Calculated properties

## diamond cubic Si, nitrogen interstitial next to the oxygen interstitial, q = 0, S = 1/2, approximate Cs symmetry
PBEsol on HSE06 geometries results
remark: this charge is never the stable one
total net spin on nitrogen atoms: 0.01 electrons
total net spin on oxygen atoms: 0.01 electrons
total net spin on silicon atoms: 0.97 electrons